A Hf substitutional on Al adjacent to an O substitutional on N (HfAl–ON) in wurtzite AlN (charge +1, spin 1/2, about C1 symmetry, nucleus: Al with 4 N at 1.88 to 1.90 Å, 5.28 Å from the atom with the most spin) was studied in DD-PBE0 on HSE06 geometries (remark: the isotropic part lacks core polarization), where its isotropic ²⁷Al hyperfine coupling a equals 27.9 MHz and its axial ²⁷Al hyperfine coupling b (A∥ = a + 2b) equals 1.48 MHz.